compound	symmetry	case	theory	remark	luminescence band width at 0 K for capture of a hole by the defect with charge +2 [eV]
monoclinic HfO2	P21/c	As on O's site, on the O site with 3 Hf neighbours at a mean 2.08 Å, net spin 0 μB at charge +3 and 1 μB at charge +2, in a metastable form at charge +3	HISS	it has rearranged away from the named sites; one charge is never the lowest (negative U); the host also self-traps holes; such values missed their lab check	0.41